Task: estimate the PBE result for aluminum tantalate (space group P-4m2).
Answer: ρ_calc 7.449 g/cc, average distance from each atom to its closest neighbor 1.922 Å, lattice constant a 3.415 Å, lattice constant c 5.197 Å and average nearest-neighbor distance at the 4-coordinate Al site 1.924 Å
As measured, AlTaO4 (alumotantite, Pbcn) has a density of 7.47 g/cm³.